{"formula": "Tl2HfW3O12", "sg": "R-3m", "xc": "r2SCAN", "enthalpy of formation [eV/atom]": -2.35}